DFT results

1. KLaNbRuO6 (F-43m), +3% uniaxial strain along [111]: vdW-DF-cx density of states within about 0.2 eV of the Fermi energy 0.454 states/eV per atom, maximum local spin moment 0.004 μ_B